DFT results

Formula  Method  Remark  W_sep [J/m^2]
B2 TiTc(111) grown on tetragonal Ba4Sb2O(001)  r²SCAN+rVV10  this method failed a lab check: work of separation  1.54